DFT results

With transition-state theory on HSE06-D3(BJ)//r2SCAN+rVV10, we obtain for MoO2Cl2 adsorbed on a full inhibitor layer of ethanol (bound by EtOH + OH* → C2H5O* + H2O; 3.4 per nm²) on amorphous SiO2 with 4.1 OH per nm² (1.45 nm² cell) (remark: not checked against measurements; one patch of a glass that a learned potential made; the slab has a lower form; with estimated vibrations) a decadic logarithm of the molecular desorption rate constant in s⁻¹ at 250 °C of 11.1, a decadic logarithm of the molecular desorption rate constant in s⁻¹ at 400 °C of 12.3 and a decadic logarithm of the molecular desorption rate constant in s⁻¹ at 550 °C of 13.0.

Calculations on an In atom (bonded to 6 O at 2.12 to 2.29 Å) in amorphous InGaZnO4 (defect-free, quenched sample 4) with r2SCAN with semicore states (remark: such values missed their lab check, which had only other elements; a learned potential made the glass) yield a ¹¹⁵In quadrupole coupling C_Q (eQV_zz/h) of 138 MHz.